* 4H-silicon carbide (P63mc), substitutional Ag impurity at the Si site, 4H crystal, h site of the Si sublattice, uncharged defects, spin 2S = 3, n_def = 1×10²⁰ cm⁻³, mean over all directions: r2SCAN + T-matrix and Boltzmann transport (remark: this method missed its lab check; leaves out scattering by the defect's spin or reorientation) κL (300 K, defect mass perturbation only) 178 W m⁻¹ K⁻¹, lattice thermal conductivity κL at 300 K including only the force-constant perturbation of the defect 236 W m⁻¹ K⁻¹
* β-gallium oxide (C2/m), substitutional Ge impurity at the Ga site, orientational average, q = +1 defects at 1x10^20 cm^-3 on fourfold (tetrahedral) Ga sites, ignoring scattering from mobile carriers: PBEsol (partly with r2SCAN force constants) + T-matrix and Boltzmann transport (remark: the same calculation in r2SCAN missed its lab check on dopants that give free carriers) κL (300 K, defect mass perturbation only) 17.0 W m⁻¹ K⁻¹
* rhombohedral indium gallium zinc oxide (R3m), H interstitial, ordered approximant, +1 charged defect, excl. free-carrier scattering, directional avg.: PBEsol (partly with r2SCAN force constants) + T-matrix and Boltzmann transport (remark: the same calculation in r2SCAN missed its lab check on dopants that give free carriers; the defect's scattering is probably a little low; the real, disordered material conducts heat much less well; rough, as an atom is too loosely held to be harmonic) kL (300 K, defect conc. 1e17 cm⁻³) 23.2 W m⁻¹ K⁻¹, lattice thermal conductivity κL (300 K, 1e18 defects/cm³) 23.1 W m⁻¹ K⁻¹, κ_lat(300 K) at a defect concentration of 1×10¹⁹ cm⁻³ 21.9 W m⁻¹ K⁻¹, lattice thermal conductivity at 300 K for a defect concentration of 1 × 10²⁰ cm⁻³ 16.8 W m⁻¹ K⁻¹, lattice thermal conductivity (LTC) with 1 × 10^21 defects/cm^3 at T = 300 K 8.83 W m⁻¹ K⁻¹
* aluminum nitride, substitutional In impurity at the Al site, charge state 0, orientational average: r2SCAN + T-matrix and Boltzmann transport (remark: this method missed its lab check) kL (300 K, defect conc. 1e17 cm⁻³) 342 W m⁻¹ K⁻¹, lattice thermal conductivity κL (300 K, 1e18 defects/cm³) 327 W m⁻¹ K⁻¹, κ_lat(300 K) at a defect concentration of 1×10¹⁹ cm⁻³ 264 W m⁻¹ K⁻¹, lattice thermal conductivity at 300 K for a defect concentration of 1 × 10²⁰ cm⁻³ 139 W m⁻¹ K⁻¹, lattice thermal conductivity (LTC) with 1 × 10^21 defects/cm^3 at T = 300 K 42.9 W m⁻¹ K⁻¹
* α-Al2O3 (R-3c), Ge on Al's site, charge -1, no free-carrier scattering, 1e20 defects/cm³: PBEsol (partly with r2SCAN force constants) + T-matrix and Boltzmann transport (remark: the same calculation in r2SCAN missed its lab check on dopants that give free carriers; the defect's scattering is probably a little low) κL (⊥ c, 300 K) 26.8 W m⁻¹ K⁻¹, c-axis lattice thermal conductivity κL at 300 K 26.4 W m⁻¹ K⁻¹
* C (Fd-3m), K on C's site, charge +1, 2 unpaired electrons, no free-carrier scattering: HSE06 (partly with r2SCAN force constants) + T-matrix and Boltzmann transport (remark: the same calculation in r2SCAN missed its lab check on dopants that give free carriers; leaves out scattering by the defect's spin or reorientation; from a small supercell, whose images affect the defect strongly; rough, as it relaxed to another structure than r2SCAN's; that move may be an artifact of one k-point) kL (300 K, defect conc. 1e17 cm⁻³) 2590 W m⁻¹ K⁻¹, lattice thermal conductivity κL (300 K, 1e18 defects/cm³) 2410 W m⁻¹ K⁻¹, κ_lat(300 K) at a defect concentration of 1×10¹⁹ cm⁻³ 1660 W m⁻¹ K⁻¹, lattice thermal conductivity at 300 K for a defect concentration of 1 × 10²⁰ cm⁻³ 592 W m⁻¹ K⁻¹